{"compound": "O occupying an interstitial site at an asymmetric Σ = 75 grain boundary (52.2°, boundary planes (3 -4 0) and (2 -11 10)) in CsCl-type NiAl", "system": "MLFF-screened site, rank 128 out of 141 counting from the most stable, areal solute concentration 0.81 atoms/nm²", "method": "DFT-PBEsol", "remark": "not checked against measurements; may depend on the cell's size", "solute segregation energy with respect to its preferred site in bulk NiAl (negative = favourable) [eV]": -0.11}